Compound & Symmetry & System & Functional & Remark & Result \\
\hline
clean Mo(110) & - & O atom (in CO; bonded to C, and to 2 Mo of the surface) of the adsorbed product of the step Ru(dmbd)(CO)3 → Ru(dmbd)(CO)2* + CO* (dmbd = 2,3-dimethylbutadiene), adsorption density 0.89 nm⁻² & RPBE ΔSCF on r²SCAN+rVV10 geometries & not checked against measurements; the product may have lower forms & vacuum-referenced O 1s BE shift (WF of the adsorbate-free surface added) from O bound to C in Ru(DMBD)(CO)3 vapor -2.93 eV \\
wurtzite ZnO (0001) slab model (space group P63mc, 2 cation layers, no substrate) & - & 2×2 in-plane supercell, A = 36 Å², 2 OH⁻ added to the positive termination and an equal number of H⁺ to the negative one & r²SCAN on r²SCAN+rVV10 geometries & not checked against measurements; sensitive to the arrangement of H & vacuum-level shift on going from the negatively to the positively polarised face -0.99 eV \\
(10-14)-oriented MnCl2 surface & - & top Mn atom (originally bonded to 5 Cl) carrying 2 py (py = pyridine), 1.58 nm^2 surface supercell & r²SCAN+rVV10 & a state may be metastable & Bader atomic charge of Mn 1.45 e; total ligand charge from Bader analysis 0.14 e; outward displacement of the Mn atom 0.75 Å; shortest bond length between the Mn atom and the surface 2.52 Å; number of surface atoms still bonded to the Mn atom 3 \\
cubic boron arsenide & - & substitutional Cr on the B site (CrB) & DD-RSH-CAM & this method missed its lab check & q_max (stable charge states) 1 e; lower limit of the stable charge states -1 e \\
β-silicon nitride & - & interstitial Si (Si_i), q = +2 & DFT (r2SCAN) & - & atoms-in-molecules (AIM) charge of one silicon atom 0.0 Å from the defect's center 1.30 e; average Bader charge of 2 N atoms 2.1 Å from the defect center -2.32 e; average Bader charge of 2 N atoms 2.5 Å from the defect center -2.27 e; atoms-in-molecules (AIM) charge of one silicon atom 2.6 Å from the defect's center 3.06 e; atoms-in-molecules (AIM) charge of one silicon atom 2.7 Å from the defect's center 3.07 e; atoms-in-molecules (AIM) charge of one silicon atom 2.8 Å from the defect's center 3.07 e \\
the asymmetric 70° grain boundary (10 -6 -4 1)/(8 -6 -2 -9) in hcp Ru & - & - & PBEsol + Landauer transport & the same calculation in r2SCAN missed its lab check & specific resistance (resistance × area) 0.763 fΩ m²; mean reflection coefficient for electrons arriving from the (10 -6 -4 1) grain 51.6 %; mean reflection coefficient for electrons arriving from the (8 -6 -2 -9) grain 57.4 %; Landauer conductance divided by cross-sectional area 0.7146 ×10¹⁵ S/m² \\
orthorhombic GaPdY & No. 62 & after r2SCAN structural relaxation, unit cell with b < a < c & hybrid DFT (HSE06) & - & resistivity–mean free path product for transport along a, constant-λ approximation 13.5 ×10⁻¹⁶ Ω m²; resistivity–mean free path product for transport along b, constant-λ approximation 14.1 ×10⁻¹⁶ Ω m²; c-axis ρ₀λ figure of merit in the constant-mean-free-path approximation 25.8 ×10⁻¹⁶ Ω m²; product of bulk resistivity and electron mean free path ρ_0λ (constant λ, conductivity averaged over directions) 16.3 ×10⁻¹⁶ Ω m² \\
silanol-terminated SiO2 (α-cristobalite, (101) face) with 4.9 single ≡Si–OH sites per nm² & - & C atom (bonded to 3 H and Al; one of 2 alike) of intact adsorbed AlHMe2, adsorption density 0.61 nm⁻² & r²SCAN on r²SCAN+rVV10 geometries & - & net Bader charge of the carbon atom in the ground state -0.71 e; final-state partial charge on C from Bader analysis, including the charge of the core hole -1.36 e; core-hole-induced increase in the adsorbate's Bader electron count (overestimates CT) 0.08 \\
diamond cubic Si & Fd-3m & interstitial Cr, in the lowest form on its migration path & DFT (PBEsol) & the same calculation in r2SCAN missed its lab check & relaxation volume in charge state +1 with the Fermi level at the valence band maximum 5.0 Å^3; V_rel (q = +1, E_F = CBM) 2.0 Å^3 \\
clean W(110) & - & tetrakis(ethylmethylamido)hafnium adsorbed on a full inhibitor layer of (dimethylamino)trimethylsilane (bound by SiMe3(NMe2) → SiC5H14N* + ½ H2; 2.0 per nm²), simulation cell cross-section 1.48 nm² & r²SCAN+rVV10 & not checked against measurements & molecular adsorption energy, E(surface + molecule) − E(surface) − E(molecule) -0.78 eV \\
adlayer of iPr-amd on Al/Co-terminated CoAl(110) & - & 1.6 nm² cell, iPr-amd: N,N'-diisopropylacetamidinate & optB88-vdW//rev-vdW-DF2 & not checked against measurements; a forced packing, past saturation & mean energy of formation per adspecies at a surface density of 2.5 nm⁻², relative to CH4(g), NH3(g) and H2(g) 6.23 eV \\
subsurface O_i in Ir(111) & - & O coverage 5.2 atoms/nm² (3 per cell), most weakly bound atom at its most stable subsurface site within 2.15 Å of the surface, the rest staying adsorbed & rev-vdW-DF2 & - & max. host atom displacement (combined effect of all O in the cell) 0.55 Å; E_strain of the host lattice (whole cell, due to all O atoms) 2.44 eV \\
rutile TiO2 with 1 Al for Ti and 1 P for Ti in 8 formula units & - & lowest arrangement found, stress-free, space group P1 & DD-PBE0 on r²SCAN+rVV10 geometries & not checked against measurements & computed bandgap 3.95 eV \\
Ti3AlC(001)/amorphous HfO2/Ti3AlC(001) & - & Al atom (bonded to 8 Ti at 2.85 to 3.13 Å and 1 Hf at 3.30 Å; 1.7 Å from the defect's centre; in the electrode's outer plane) at an O vacancy (1.8 Å into the amorphous HfO2 from the electrode's outer plane) in a stack & PBEsol ΔSCF on r²SCAN geometries & atoms' shifts narrowly missed their lab check; one small model of the interface; the stack's own moments are left out; the frozen core made Al's shifts 12% off in test molecules & ΔE_B(Al 2p) relative to the electrode-interior average without the defect 0.33 eV; aluminum 2p chemical shift excluding final-state screening, referred to the average photoemission line inside the electrode when the defect is not present 0.45 eV; Al 2p CLS, final-state part (ref. electrode interior mean, no defect) -0.12 eV \\
a shorted capacitor of polar (Pca21) ZrO2 (001) between Al(111) electrodes & - & 8 cation planes thick, fcc Al strained to fit the film, abrupt single-domain model, polarization counted from cubic fluorite & TASK on r²SCAN+rVV10 geometries & not checked against measurements; the electrode is strained by up to 6.5% & E_z in the film (+z along the out-of-plane polarization) 0.8 MV/cm \\
OsF5⁺ → F⁺ + OsF4 in the gas phase & - & - & ωB97M-V//ωB97X-D3(BJ) & not checked against measurements; a ground state's spin is unsure & ΔE of dissociation at 0 K 9.24 eV \\